Simulation summary

Calculations on a two-H O-vacancy complex in a-InGaZnO4 cooled at 3×10¹² K s⁻¹ (sample size 8 (sites that can act as electron traps), Fermi level at EC) with HISS (remark: a learned potential made the glass; not checked against measurements) yield a proportion of sites with equilibrium charge state +2 of 88 % and a proportion of sites with equilibrium charge state 0 of 12 %.

With RPBE//rev-vdW-DF2, we obtain for WOCl4* + SiCl3* -> WOCl3* + SiCl4* on Si-terminated tetragonal WSi2 (112) (remark: a lower path, on which other bonds change too, may exist; the barrier may be far too high, as the path may not begin at the reactant's lowest pose; further bonds break past the saddle) a barrier height from the separately adsorbed reactants of 3.01 eV.

Calculations on an O atom (bonded to 1 In and 2 Ga; 3.08 Å from the defect) at interstitial H (charge -1; as H on metal; nearest metals Zn at 1.7 Å, Ga at 1.9 Å, Ga at 2.5 Å, Ga at 2.8 Å and Zn at 3.1 Å) in amorphous In-Ga-Zn oxide (In:Ga:Zn = 1:2:1) with DFT-r2SCAN (remark: not checked against measurements; a learned potential made the glass; usually not the lowest form at this charge; includes a lasting rearrangement of the glass; without the cell's charged background, about 0.2 eV higher per unit of positive charge; with the core hole its sign may differ) yield an initial-state O 1s core-level binding energy shift relative to the O average in the defect-free film of 0.14 eV and an initial-state O 1s core-level shift (CLS) from the same atom's binding energy in the pristine structure of 0.18 eV.

With CCSD(T)//ωB97X-D3(BJ), we obtain for the gas-phase dissociative ionization e⁻ + HfCpMe → HfCp⁺ + CH3 + 2 e⁻ (remark: not checked against measurements; a ground state's spin is unsure) a reaction threshold energy from thermochemistry at 0 K of 9.11 eV.

Calculations on LiPdIn2 in Fm-3m with r2SCAN + SOC (remark: not checked against measurements) yield a ρ₀λ product (constant mean free path approximation) of 12.3 ×10⁻¹⁶ Ω m².

Calculations on an O atom (bonded to 1 In, 1 Ga and 1 Zn at 1.82 to 2.06 Å) in amorphous multicomponent oxide with In, Ga and Zn cations in a mole ratio of 1:1:2 (undefected host, quenched structure no. 4) with LAK on r2SCAN geometries (remark: such values missed their lab check; a learned potential made the glass) yield a ¹⁷O C_Q of 4.24 MHz.

With DFT-HSE06, we obtain for a germanium–vacancy defect pair (GeAl–VAl) in α-Al2O3 in R-3c (charge -1, spin 1/2, about C1 symmetry, nucleus: Al with 6 O at 1.91 to 1.93 Å, part of the defect, 3.75 Å from the atom with the most spin) (remark: the isotropic part lacks core polarization) an isotropic hyperfine parameter a for ²⁷Al of -0.34 MHz and a ²⁷Al anisotropic hyperfine constant b (A∥ = a + 2b) of 0.35 MHz.

With r2SCAN on r2SCAN+rVV10 geometries, we obtain for a C atom (in C10H24MoN3; bonded to 3 H and N; one of 2 alike) of the adsorbed product of the step O-H* + Mo(NtBu)2(NMe2)2 → O-Mo(NtBu)2(NMe2)* + HNMe2 on α-cristobalite SiO2 (101) with silanol number αOH = 4.9 nm⁻² (single silanols) (adsorption density 0.61 nm⁻²) (remark: the product may have lower forms) an initial-state Bader charge of C (no core hole) of 0.35 e, a Q_Bader of C (final state, incl. core-hole charge) of -0.77 e, a Bader electron gain ΔN of the adsorbate in response to core ionization (overestimates the transferred charge) of 0.09 and an initial-state C 1s CLS range over like atoms (max − min) of 0.10 eV.

Calculations on adsorbed TaCl5 + adsorbed Al → adsorbed TaCl4 + adsorbed AlCl on Al-terminated Al3Ta(110) with harmonic transition-state theory on RPBE//rev-vdW-DF2 (remark: the program warned about an electronic state; a lower path, on which other bonds change too, may exist) yield a log10 of the reverse rate coefficient in s⁻¹ per surface site at 300 °C, for unit coverages of the reacting species of -2.6.

With r2SCAN+rVV10, we obtain for an inhibitor layer of 1,2-ethanedithiol (bound by ethanedithiol + OH* → C2H5S2* + H2O) on amorphous HfO2 with 6.7 OH per 100 Å² of surface (A = 1.19 nm² per cell) (remark: this method missed its lab check on layers' densities and losses; one patch of a glass that a learned potential made) a mean reaction energy of the molecules added between 0 and 0.8 per nm² of -0.24 eV, a mean reaction energy of the molecules added between 0.8 and 1.7 per nm² of -0.16 eV and a mean reaction energy of the molecules added between 1.7 and 2.5 per nm² of -0.53 eV.

With ωB97M-V//ωB97X-D3(BJ), we obtain for gas-phase cleavage of the parent ion CHFI⁺ into the fragment ion CHI⁺ and atomic F (remark: not checked against measurements) an energy change on dissociation at 0 K of 5.41 eV.

With B2GP-PLYP-D3(BJ)//ωB97X-D3(BJ), we obtain for the gas-phase dissociative electron attachment e⁻ + SiMe(OH)3 → Si(OH)3 + CH3⁻ (remark: not checked against measurements) a reaction threshold energy from thermochemistry at 0 K of 4.10 eV.

With a collision-limit estimate on ωB97M(2)//PBE0-D3(BJ), we obtain for the gas-phase reaction Ti(OMe)3(SMe) → Ti(OMe)3 + SMe (remark: not checked against measurements) a log10 of the upper-bound first-order rate constant (s⁻¹) in the high-pressure limit at 200 °C of -11.3, a log10 of the upper-bound first-order rate constant (s⁻¹) in the high-pressure limit at 300 °C of -5.7 and a log10 of the upper-bound first-order rate constant (s⁻¹) in the high-pressure limit at 400 °C of -1.8.

With binary-encounter-Bethe (BEB) theory on Hartree-Fock orbitals with an ωB97M-V threshold, we obtain for gaseous Ti(OMe)2 (name: dimethoxotitanium) (remark: not checked against measurements; Hartree-Fock's electronic state may differ from DFT's) a ⟨σ_ion v⟩ for Maxwellian electrons at kT_e = 2 eV of 6.5e-16 m³/s, a ⟨σ_ion v⟩ for Maxwellian electrons at kT_e = 3 eV of 3.5e-15 m³/s, a ⟨σ_ion v⟩ for Maxwellian electrons at kT_e = 5 eV of 1.8e-14 m³/s and a ⟨σ_ion v⟩ for Maxwellian electrons at kT_e = 10 eV of 8.5e-14 m³/s.

Calculations on the abstraction reaction SiH3N(CH3)2 + Cl → SiH2N(CH3)2 + HCl in the gas phase with ωB97X-D3(BJ) yield a ΔS_rxn at 298 K and 1 bar of 21.9 J/(mol K) and a ZPE contribution to the enthalpy of reaction of -7.1 kJ/mol.

With RPBE//rev-vdW-DF2, we obtain for WO2F2 on the (110) surface of tungsten (remark: the same calculation in rev-vdW-DF2 missed its lab check) an E_ads (negative if bound) of -2.24 eV and a formation energy (reference phases: W(s), HF(g), H2O(g), H2(g)) of -3.26 eV.